- AgCl, (001)-oriented film, ≈8 Å thick, Ag → Rb substitution at the outermost Ag sites: DFT (LDA) (remark: doubtful: the pseudopotential, basis or grid may have caused an error) ionization potential 0.61 eV
- ordered Zr₀.₃₇₅Ti₀.₆₂₅N (R-3m), C-on-N substitution (site 3 of 4), with 4.17% carbon: DFT (LDA) density of states within about 0.4 eV of the Fermi level 0.376 states/eV per atom
- ordered Rb₀.₅Na₀.₅MgP (P4mm), neutral Rb vacancy defect, 24-atom supercell: DFT-HSE06 calculated widest gap near the Fermi level 1.821 eV, calculated gap between filled and empty levels 0.000 eV, net spin moment of the cell 1 μB, largest spin moment on one atom 0.071 μB
- Ga5Al3N6As2 (P3m1), S substituting for As (next to 4 Ga), 1 in 6: PET-OMat-S (machine-learned potential) substitution energy -1.77 eV
- ordered In₀.₆Ga₀.₄N (R3m), neutral In vacancy defect (site 1 of 3), 30-atom supercell: DFT-r2SCAN mean outward shift of the defect site's first shell of neighbours 0.115 Å, largest shift of a host atom 0.203 Å
- AlN (Fm-3m), Fe-on-Al substitution, on 1 of 16 sublattice sites: DSH (remark: doubtful: the run may have ended in a false, metastable or unconverged electronic or spin state) calculated widest gap near the Fermi level 3.019 eV, calculated gap between filled and empty levels 3.019 eV, net spin moment of the cell 1 μB, largest spin moment on one atom 1.099 μB [expt.: undoped AlN (hexagonal): band gap = 6.2 eV (300 K, direct)]
- (100)-oriented Hf₆FeNi surface (I4/mmm), 11.2-Å-thick slab: DFT-r2SCAN surface energy 1.79 J/m2
- (100)-oriented Hf₂RuSi₂ surface (P4/mbm), 18.8-Å-thick slab: DFT-PBEsol calculated band gap 0.00 eV